Calculated properties

- PtCaBr6 (R-3): DFT-HSE06 heat of formation -1.0 eV per atom
- cubic germanium telluride (Fm-3m): DFT (LDA) highest Γ-point phonon frequency of the simulation cell 95.67 cm-1
- Ca4TeO3 (Pm-3m): DFT-PBEsol average high-frequency dielectric constant 5.101, mean long-wavelength refractive index 2.259, birefringence Δn (ne − no) 0.000
- LiNbRhTl (F-43m): PBEsol+DMFT maximum dynamically screened moment of a d shell in the paramagnetic state 0.000 μB, highest instantaneous on-site magnetic moment of the d electrons 1.772 μB
- magnesium telluride (R-3m), +1% uniaxial strain along [11-20]: HSE06+D3 c-axis length 21.39 Å, calculated density 3.821 g/cm3, mean NN distance 2.778 Å, distance from tellurium to the closest atom in its first coordination shell 2.778 Å, distance from tellurium to the furthest atom in its first coordination sphere 2.880 Å, avg. transverse strain εT -0.361 %; vs measured: unstrained MgTe (wurtzite, P63mc): density 3.85 g/cm³
- Zn2Hg4S3Se3 (P3m1): Stillinger-Weber (force field) (remark: without LO-TO splitting) highest Γ-point phonon frequency 415 cm-1
- AlGa2Mn3 (Cmmm), +3% shear strain between [010] and [001]: DFT-r2SCAN frequency of the lowest Γ-point optical mode (negative values denote imaginary frequencies) 157.1 cm-1
- Be2SrP2 (P-3m1): DSH calculated lowest direct bandgap 1.909 eV